Relaxed structures from a DFT study of the reaction B(C2H5)3(g) → B(C2H5)2* + C2H5* (dissociative adsorption; B(C2H5)2 goes to the In adatom and C2H5 to the In rest atom) at an adatom and the nearest rest atom (bare In and bare In) on clean InN(0001)-2×2 with In adatoms

They can include metastable forms and reference structures, such as a clean host or a free molecule. Learned potentials proposed many of the starting structures, and made any amorphous part.

A slab (B4C6F9H24In51N48, net moment 1 μB), relaxed in r2SCAN+rVV10 with the first 45 atoms held:
142
Lattice="12.2549 0 0 -6.1275 10.6131 0 0 0 30" pbc="T T F"
F 3.507 1.156 6
F 9.5 2.459 6
F -0.753 3.46 6
F -2.62 4.693 6
F 3.373 5.997 6
F 5.375 6.998 6
F 3.507 8.231 6
F -2.754 9.535 6
F -0.753 10.536 6
B 4.085 0 6.457
B -2.042 3.538 6.457
B 4.085 7.075 6.457
H 10.213 0 6.987
H 1.021 1.769 6.987
H 7.149 1.769 6.987
H 4.085 3.538 6.987
H 1.021 5.307 6.987
H 7.149 5.307 6.987
H -2.043 7.075 6.987
H -5.106 8.844 6.987
H 1.021 8.844 6.987
N 4.085 0 7.997
N 10.213 0 7.997
N 1.021 1.769 7.997
N 7.149 1.769 7.997
N -2.042 3.538 7.997
N 4.085 3.538 7.997
N 1.021 5.307 7.997
N 7.149 5.307 7.997
N -2.043 7.075 7.997
N 4.085 7.075 7.997
N -5.106 8.844 7.997
N 1.021 8.844 7.997
In 2.042 0 8.685
In 8.17 0 8.685
In -1.021 1.769 8.685
In 5.106 1.769 8.685
In 2.042 3.538 8.685
In 8.17 3.538 8.685
In -1.021 5.307 8.685
In 5.106 5.307 8.685
In -4.085 7.075 8.685
In 2.042 7.075 8.685
In -1.021 8.844 8.685
In 5.106 8.844 8.685
N 2.027 0.008 10.846
N -1.006 1.76 10.846
N 5.11 1.778 10.839
N 2.037 3.532 10.838
N 8.158 3.546 10.847
N -1.016 5.315 10.847
N 5.119 5.298 10.847
N 8.167 7.071 10.84
N -1.011 8.837 10.85
N 5.113 8.854 10.84
N 2.044 10.61 10.835
N 2.031 7.079 10.85
In 4.081 0.004 11.515
In 10.218 0.001 11.547
In 7.148 1.77 11.538
In 4.083 3.538 11.544
In 10.213 3.532 11.514
In 1.023 5.304 11.549
In -2.043 7.076 11.547
In 4.09 7.077 11.514
In -5.106 8.849 11.548
In 1.021 1.768 11.589
In 7.148 5.306 11.583
In 1.024 8.848 11.573
N 4.078 0.006 13.673
N 10.222 -0.001 13.697
N 7.148 1.769 13.686
N 4.077 3.534 13.696
N 10.213 3.524 13.677
N 1.023 5.301 13.713
N -2.045 7.074 13.711
N 4.092 7.078 13.674
N -5.105 8.849 13.701
N 1.023 1.768 13.771
N 7.145 5.307 13.768
N 1.029 8.856 13.755
In 8.197 0.04 14.402
In 5.107 1.766 14.402
In 11.207 1.766 14.425
In 8.187 3.506 14.397
In 2.061 3.551 14.422
In -1.031 5.287 14.376
In 5.063 5.306 14.403
In -4.083 7.105 14.403
In 2.069 7.061 14.378
In 5.107 8.841 14.417
In -1.046 8.864 14.376
In -4.064 10.588 14.426
N 5.103 1.762 16.501
N -1.045 5.276 16.519
N 5.114 8.829 16.52
N 8.206 0.05 16.581
N 11.199 1.763 16.611
N 8.184 3.505 16.579
N 2.048 3.569 16.62
N 5.053 5.293 16.589
N -4.073 7.1 16.603
N 2.069 7.07 16.572
N -1.04 8.868 16.571
N -4.063 10.58 16.609
In 1.016 1.754 17.032
In 7.129 5.293 16.963
In 1.038 8.876 16.962
In -2.021 7.09 17.248
In 1.008 5.345 17.277
In 7.141 1.767 17.415
In 4.09 3.511 17.431
In 4.094 7.067 17.434
In 4.092 10.592 17.444
In 4.088 0.013 17.452
In 10.177 3.493 17.452
In 7.143 8.848 17.454
H 0.938 2.878 19.316
In 5.152 1.769 19.398
In -1.059 5.289 19.396
In 5.093 8.822 19.416
H 1.594 1.213 19.558
C 1.242 2.127 20.067
H 2.372 4.797 20.152
H -0.83 1.446 20.292
C 0.012 1.757 20.915
B 2.415 2.721 20.967
C 2.626 4.279 21.084
H 3.666 4.536 21.306
H -0.322 2.602 21.522
H 3.185 0.731 21.615
H 0.248 0.933 21.592
C 3.068 1.743 22.023
H 0.67 4.679 21.998
H 5.175 2.336 22.052
C 1.732 4.84 22.209
H 1.879 5.915 22.329
C 4.336 2.193 22.746
H 2.268 1.624 22.775
H 4.191 3.152 23.248
H 1.943 4.364 23.171
H 4.663 1.469 23.494

A slab (B4C6F9H24In51N48), relaxed in r2SCAN+rVV10 with the first 45 atoms held:
142
Lattice="12.2549 0 0 -6.1275 10.6131 0 0 0 30" pbc="T T F"
F 3.507 1.156 6
F 9.5 2.459 6
F -0.753 3.46 6
F -2.62 4.693 6
F 3.373 5.997 6
F 5.375 6.998 6
F 3.507 8.231 6
F -2.754 9.535 6
F -0.753 10.536 6
B 4.085 0 6.457
B -2.042 3.538 6.457
B 4.085 7.075 6.457
H 10.213 0 6.987
H 1.021 1.769 6.987
H 7.149 1.769 6.987
H 4.085 3.538 6.987
H 1.021 5.307 6.987
H 7.149 5.307 6.987
H -2.043 7.075 6.987
H -5.106 8.844 6.987
H 1.021 8.844 6.987
N 4.085 0 7.997
N 10.213 0 7.997
N 1.021 1.769 7.997
N 7.149 1.769 7.997
N -2.042 3.538 7.997
N 4.085 3.538 7.997
N 1.021 5.307 7.997
N 7.149 5.307 7.997
N -2.043 7.075 7.997
N 4.085 7.075 7.997
N -5.106 8.844 7.997
N 1.021 8.844 7.997
In 2.042 0 8.685
In 8.17 0 8.685
In -1.021 1.769 8.685
In 5.106 1.769 8.685
In 2.042 3.538 8.685
In 8.17 3.538 8.685
In -1.021 5.307 8.685
In 5.106 5.307 8.685
In -4.085 7.075 8.685
In 2.042 7.075 8.685
In -1.021 8.844 8.685
In 5.106 8.844 8.685
N 2.028 0.008 10.845
N -1.008 1.761 10.846
N 5.111 1.778 10.841
N 2.038 3.531 10.834
N 8.16 3.545 10.846
N -1.017 5.314 10.841
N 5.118 5.297 10.847
N 2.029 7.08 10.847
N 8.165 7.072 10.836
N -1.009 8.838 10.846
N 5.111 8.854 10.841
N 2.042 10.607 10.836
In 4.082 0.001 11.518
In 10.216 0.003 11.549
In 7.15 1.77 11.542
In -2.039 3.536 11.522
In 4.082 3.538 11.546
In 1.021 5.304 11.547
In -2.042 7.076 11.543
In 4.085 7.076 11.515
In -5.106 8.849 11.547
In 1.021 1.769 11.588
In 7.15 5.306 11.581
In 1.022 8.845 11.58
N 4.078 0.004 13.675
N 10.218 0.002 13.7
N 7.154 1.767 13.691
N -2.035 3.534 13.681
N 4.075 3.535 13.695
N 1.02 5.298 13.697
N -2.045 7.077 13.692
N 4.083 7.074 13.673
N -5.105 8.85 13.698
N 1.021 1.773 13.763
N 7.151 5.308 13.761
N 1.023 8.848 13.759
In 8.192 0.028 14.411
In 5.107 1.766 14.395
In 11.208 1.772 14.427
In 8.195 3.51 14.399
In 2.054 3.561 14.436
In -1.025 5.305 14.406
In 5.071 5.305 14.393
In 2.057 7.045 14.394
In -4.071 7.108 14.408
In 5.104 8.837 14.402
In -1.057 8.853 14.394
In -4.069 10.595 14.42
N 5.117 1.768 16.494
N -1.028 5.312 16.508
N 5.102 8.83 16.506
N 8.198 0.028 16.595
N 11.2 1.767 16.613
N 8.2 3.512 16.583
N 2.056 3.57 16.62
N 5.07 5.298 16.574
N 2.05 7.041 16.575
N -4.075 7.114 16.59
N -1.059 8.86 16.575
N -4.065 10.592 16.602
In 1.02 1.77 17.041
In 7.148 5.307 16.962
In 1.018 8.845 16.963
In 4.091 0.013 17.436
In 7.156 1.774 17.385
In -2.036 3.544 17.443
In 4.097 3.525 17.409
In 1.006 5.317 17.435
In -2.042 7.093 17.385
In 4.07 7.058 17.391
In -5.114 8.856 17.416
In 4.097 10.596 17.428
In 5.155 1.77 19.373
H 0.917 2.681 19.422
In -1.069 5.359 19.382
In 5.094 8.759 19.379
H 1.311 0.919 19.59
C 1.087 1.852 20.133
H 11.208 1.383 20.28
H 2.709 4.286 20.455
H -3.027 9.984 20.686
C -0.21 1.636 20.935
B 2.282 2.213 21.11
C 2.644 3.723 21.392
H -0.487 2.532 21.493
H -4.505 9.991 21.633
H -0.093 0.822 21.655
C -3.441 10.231 21.668
H 0.613 4.448 21.75
H 3.617 3.823 21.888
C 2.924 1.087 22.008
H 3.997 1.283 22.147
C 1.574 4.402 22.27
H -2.978 9.563 22.397
H 1.86 5.428 22.511
H 2.519 1.307 23.013
H 1.413 3.871 23.212

A slab (B4C6F9H24In51N48), relaxed in r2SCAN+rVV10 with the first 45 atoms held:
142
Lattice="12.2549 0 0 -6.1275 10.6131 0 0 0 30" pbc="T T F"
F 3.507 1.156 6
F 9.5 2.459 6
F -0.753 3.46 6
F -2.62 4.693 6
F 3.373 5.997 6
F 5.375 6.998 6
F 3.507 8.231 6
F -2.754 9.535 6
F -0.753 10.536 6
B 4.085 0 6.457
B -2.042 3.538 6.457
B 4.085 7.075 6.457
H 10.213 0 6.987
H 1.021 1.769 6.987
H 7.149 1.769 6.987
H 4.085 3.538 6.987
H 1.021 5.307 6.987
H 7.149 5.307 6.987
H -2.043 7.075 6.987
H -5.106 8.844 6.987
H 1.021 8.844 6.987
N 4.085 0 7.997
N 10.213 0 7.997
N 1.021 1.769 7.997
N 7.149 1.769 7.997
N -2.042 3.538 7.997
N 4.085 3.538 7.997
N 1.021 5.307 7.997
N 7.149 5.307 7.997
N -2.043 7.075 7.997
N 4.085 7.075 7.997
N -5.106 8.844 7.997
N 1.021 8.844 7.997
In 2.042 0 8.685
In 8.17 0 8.685
In -1.021 1.769 8.685
In 5.106 1.769 8.685
In 2.042 3.538 8.685
In 8.17 3.538 8.685
In -1.021 5.307 8.685
In 5.106 5.307 8.685
In -4.085 7.075 8.685
In 2.042 7.075 8.685
In -1.021 8.844 8.685
In 5.106 8.844 8.685
N 2.028 0.009 10.845
N -1.007 1.761 10.846
N 5.112 1.779 10.84
N 2.038 3.531 10.833
N 8.16 3.546 10.846
N -1.017 5.314 10.841
N 5.119 5.297 10.847
N 2.03 7.08 10.847
N 8.165 7.071 10.836
N -1.009 8.838 10.846
N 5.111 8.853 10.841
N 2.043 10.607 10.836
In 4.082 0.002 11.516
In 10.217 0.002 11.549
In 7.151 1.77 11.542
In -2.04 3.535 11.521
In 4.082 3.538 11.546
In 1.021 5.304 11.547
In -2.042 7.076 11.542
In 4.086 7.075 11.517
In -5.106 8.849 11.548
In 1.022 1.77 11.589
In 7.149 5.306 11.583
In 1.022 8.845 11.579
N 4.079 0.006 13.672
N 10.22 0.001 13.7
N 7.156 1.768 13.691
N -2.035 3.531 13.679
N 4.073 3.535 13.694
N 1.02 5.297 13.696
N -2.046 7.078 13.692
N 4.085 7.072 13.676
N -5.105 8.852 13.698
N 1.023 1.774 13.765
N 7.149 5.307 13.764
N 1.024 8.848 13.757
In 8.194 0.028 14.408
In 5.107 1.767 14.395
In 11.21 1.77 14.427
In 8.197 3.51 14.398
In 2.055 3.563 14.441
In -1.026 5.304 14.4
In 5.069 5.301 14.4
In 2.057 7.044 14.392
In -4.073 7.109 14.406
In 5.105 8.836 14.405
In -1.056 8.856 14.389
In -4.066 10.596 14.421
N 5.116 1.768 16.491
N -1.033 5.308 16.502
N 5.103 8.828 16.51
N 8.202 0.027 16.593
N 11.203 1.764 16.612
N 8.204 3.513 16.584
N 2.055 3.574 16.625
N 5.067 5.289 16.584
N 2.047 7.041 16.573
N -4.079 7.116 16.59
N -1.059 8.864 16.57
N -4.061 10.593 16.602
In 1.023 1.772 17.038
In 7.147 5.306 16.961
In 1.018 8.846 16.959
In 7.153 1.773 17.364
In -2.03 3.538 17.441
In 4.092 3.514 17.434
In 1 5.32 17.442
In -2.04 7.094 17.359
In 4.068 7.057 17.381
In -5.111 8.862 17.42
In 4.098 10.597 17.441
In 4.093 0.013 17.451
In 5.179 1.753 19.378
In -1.095 5.372 19.376
In 5.097 8.748 19.38
H 0.855 2.762 19.522
H 1.638 1.133 19.572
C 1.25 1.968 20.179
H 11.503 1.124 20.435
H 2.587 4.598 20.395
C 0.101 1.423 21.049
B 2.408 2.528 21.105
C 2.525 4.079 21.359
H 0.374 4.412 21.542
H 0.43 0.549 21.615
H 3.161 0.477 21.65
H -0.254 2.17 21.762
H 3.428 4.346 21.918
C 3.246 1.516 21.985
H 4.318 1.771 21.965
C 1.292 4.632 22.098
H 1.353 5.716 22.213
H 1.174 4.193 23.092
C 2.807 1.627 23.461
H 1.748 1.391 23.58
H 2.966 2.637 23.843
H 3.372 0.938 24.092

A slab (B4C6F9H24In51N48), relaxed in r2SCAN+rVV10 with the first 45 atoms held:
142
Lattice="12.2549 0 0 -6.1275 10.6131 0 0 0 30" pbc="T T F"
F 3.507 1.156 6
F 9.5 2.459 6
F -0.753 3.46 6
F -2.62 4.693 6
F 3.373 5.997 6
F 5.375 6.998 6
F 3.507 8.231 6
F -2.754 9.535 6
F -0.753 10.536 6
B 4.085 0 6.457
B -2.042 3.538 6.457
B 4.085 7.075 6.457
H 10.213 0 6.987
H 1.021 1.769 6.987
H 7.149 1.769 6.987
H 4.085 3.538 6.987
H 1.021 5.307 6.987
H 7.149 5.307 6.987
H -2.043 7.075 6.987
H -5.106 8.844 6.987
H 1.021 8.844 6.987
N 4.085 0 7.997
N 10.213 0 7.997
N 1.021 1.769 7.997
N 7.149 1.769 7.997
N -2.042 3.538 7.997
N 4.085 3.538 7.997
N 1.021 5.307 7.997
N 7.149 5.307 7.997
N -2.043 7.075 7.997
N 4.085 7.075 7.997
N -5.106 8.844 7.997
N 1.021 8.844 7.997
In 2.042 0 8.685
In 8.17 0 8.685
In -1.021 1.769 8.685
In 5.106 1.769 8.685
In 2.042 3.538 8.685
In 8.17 3.538 8.685
In -1.021 5.307 8.685
In 5.106 5.307 8.685
In -4.085 7.075 8.685
In 2.042 7.075 8.685
In -1.021 8.844 8.685
In 5.106 8.844 8.685
N 2.028 0.009 10.845
N -1.007 1.761 10.846
N 5.111 1.778 10.84
N 2.038 3.531 10.834
N 8.16 3.545 10.846
N -1.016 5.314 10.841
N 5.119 5.297 10.846
N 2.03 7.08 10.847
N 8.165 7.071 10.836
N -1.009 8.838 10.846
N 5.112 8.854 10.841
N 2.043 10.608 10.835
In 4.082 0.002 11.517
In 10.217 0.003 11.55
In 7.151 1.77 11.542
In -2.039 3.535 11.522
In 4.083 3.538 11.546
In 1.021 5.304 11.547
In -2.042 7.076 11.542
In 4.087 7.076 11.516
In -5.105 8.849 11.548
In 1.021 1.77 11.588
In 7.15 5.306 11.582
In 1.022 8.845 11.579
N 4.08 0.004 13.673
N 10.22 0.002 13.701
N 7.155 1.768 13.69
N -2.035 3.532 13.68
N 4.076 3.535 13.695
N 1.021 5.299 13.697
N -2.045 7.076 13.691
N 4.087 7.073 13.674
N -5.104 8.852 13.698
N 1.023 1.774 13.763
N 7.151 5.307 13.762
N 1.024 8.849 13.757
In 8.192 0.03 14.41
In 5.108 1.765 14.395
In 11.211 1.771 14.429
In 8.196 3.509 14.4
In 2.055 3.562 14.435
In -1.026 5.304 14.401
In 5.071 5.304 14.398
In 2.06 7.047 14.392
In -4.071 7.108 14.407
In 5.105 8.837 14.404
In -1.055 8.853 14.391
In -4.066 10.596 14.42
N 5.117 1.764 16.492
N -1.031 5.31 16.504
N 5.105 8.829 16.509
N 8.2 0.03 16.593
N 11.205 1.767 16.614
N 8.202 3.51 16.583
N 2.058 3.574 16.62
N 5.07 5.294 16.582
N 2.055 7.045 16.572
N -4.076 7.114 16.591
N -1.056 8.855 16.571
N -4.06 10.593 16.602
In 1.025 1.772 17.044
In 7.15 5.304 16.964
In 1.021 8.848 16.961
In 4.098 0.006 17.44
In 7.156 1.774 17.393
In -2.036 3.54 17.443
In 4.098 3.515 17.411
In 1.003 5.324 17.417
In -2.042 7.092 17.382
In 4.073 7.058 17.397
In -5.111 8.859 17.412
In 4.098 10.598 17.43
In 5.162 1.755 19.375
H 0.967 2.784 19.353
In -1.067 5.357 19.379
In 5.099 8.765 19.381
H 1.564 1.083 19.537
C 1.237 1.991 20.072
H 11.395 1.383 20.256
H 2.511 4.601 20.262
C -0.012 1.636 20.897
B 2.416 2.507 21.009
C 2.673 4.05 21.193
H 3.168 0.473 21.513
H 0.187 0.778 21.542
H -0.318 2.469 21.534
H 3.698 4.262 21.512
H 0.663 4.521 21.922
C 3.052 1.451 21.997
H 5.16 2.037 22.085
C 1.702 4.609 22.254
H 1.894 5.668 22.442
H 2.246 1.278 22.732
C 4.317 1.84 22.76
H 1.784 4.08 23.207
H 4.17 2.756 23.336
H 4.64 1.057 23.449

A slab (B4C6F9H24In51N48, net moment 1 μB), relaxed in r2SCAN+rVV10 with the first 45 atoms held:
142
Lattice="12.2549 0 0 -6.1275 10.6131 0 0 0 30" pbc="T T F"
F 3.507 1.156 6
F 9.5 2.459 6
F -0.753 3.46 6
F -2.62 4.693 6
F 3.373 5.997 6
F 5.375 6.998 6
F 3.507 8.231 6
F -2.754 9.535 6
F -0.753 10.536 6
B 4.085 0 6.457
B -2.042 3.538 6.457
B 4.085 7.075 6.457
H 10.213 0 6.987
H 1.021 1.769 6.987
H 7.149 1.769 6.987
H 4.085 3.538 6.987
H 1.021 5.307 6.987
H 7.149 5.307 6.987
H -2.043 7.075 6.987
H -5.106 8.844 6.987
H 1.021 8.844 6.987
N 4.085 0 7.997
N 10.213 0 7.997
N 1.021 1.769 7.997
N 7.149 1.769 7.997
N -2.042 3.538 7.997
N 4.085 3.538 7.997
N 1.021 5.307 7.997
N 7.149 5.307 7.997
N -2.043 7.075 7.997
N 4.085 7.075 7.997
N -5.106 8.844 7.997
N 1.021 8.844 7.997
In 2.042 0 8.685
In 8.17 0 8.685
In -1.021 1.769 8.685
In 5.106 1.769 8.685
In 2.042 3.538 8.685
In 8.17 3.538 8.685
In -1.021 5.307 8.685
In 5.106 5.307 8.685
In -4.085 7.075 8.685
In 2.042 7.075 8.685
In -1.021 8.844 8.685
In 5.106 8.844 8.685
N 2.027 0.008 10.846
N -1.006 1.76 10.846
N 5.11 1.779 10.839
N 2.037 3.532 10.838
N 8.158 3.546 10.847
N -1.016 5.315 10.847
N 5.119 5.298 10.847
N 8.166 7.071 10.839
N -1.011 8.837 10.85
N 5.113 8.853 10.84
N 2.044 10.61 10.835
N 2.03 7.079 10.85
In 4.081 0.004 11.515
In 10.218 0.001 11.547
In 7.148 1.771 11.538
In 4.084 3.538 11.544
In 10.213 3.532 11.514
In -2.043 7.076 11.546
In 4.09 7.077 11.514
In -5.106 8.849 11.548
In 1.021 1.768 11.588
In 1.023 5.304 11.55
In 7.148 5.307 11.583
In 1.024 8.848 11.573
N 4.078 0.006 13.672
N 7.148 1.769 13.686
N 4.077 3.535 13.696
N 10.212 3.524 13.676
N 1.021 5.301 13.715
N -2.046 7.075 13.709
N 4.091 7.078 13.674
N -5.105 8.849 13.701
N 4.094 10.612 13.697
N 1.023 1.767 13.77
N 7.145 5.307 13.768
N 1.029 8.856 13.755
In 8.196 0.04 14.402
In 5.107 1.766 14.402
In 11.207 1.766 14.423
In 8.187 3.507 14.397
In 2.061 3.551 14.421
In -1.034 5.289 14.376
In 5.064 5.306 14.404
In -4.082 7.106 14.405
In 2.069 7.061 14.379
In 5.107 8.841 14.417
In -1.047 8.864 14.377
In -4.064 10.588 14.426
N 5.103 1.763 16.5
N -1.049 5.279 16.519
N 5.113 8.828 16.52
N 8.206 0.05 16.581
N 11.2 1.761 16.609
N 8.185 3.505 16.579
N 2.048 3.568 16.62
N 5.054 5.293 16.59
N -4.072 7.101 16.604
N 2.067 7.07 16.574
N -1.04 8.869 16.569
N -4.061 10.58 16.609
In 1.017 1.753 17.033
In 7.131 5.294 16.963
In 1.038 8.876 16.962
In 1.003 5.342 17.267
In -2.021 7.096 17.261
In 7.142 1.768 17.414
In 4.091 3.512 17.431
In 4.093 7.066 17.436
In 4.092 10.591 17.442
In 4.09 0.013 17.453
In 10.18 3.491 17.452
In 7.142 8.848 17.454
H 0.923 2.87 19.316
In 5.153 1.766 19.397
In -1.075 5.295 19.398
In 5.094 8.821 19.415
H 1.588 1.207 19.553
C 1.232 2.119 20.065
H 2.365 4.79 20.14
H 11.417 1.437 20.292
C 0.007 1.741 20.914
B 2.405 2.716 20.963
C 2.614 4.275 21.075
H 3.653 4.534 21.301
H -0.324 2.579 21.533
H 3.18 0.729 21.613
H 0.245 0.909 21.581
C 3.061 1.741 22.02
H 5.166 2.342 22.046
H 0.654 4.675 21.977
C 1.715 4.837 22.195
H 1.86 5.913 22.313
C 4.329 2.195 22.741
H 2.261 1.621 22.772
H 4.182 3.153 23.244
H 1.921 4.364 23.158
H 4.66 1.471 23.488
